First-principles data

1. tetragonal Ti$_{3}$NbMoAl [I4/mmm, #139]: PET-MAD-S 1.6 (machine-learned potential) lowest zone-centre optic mode frequency (negative when imaginary) 86.63 1/cm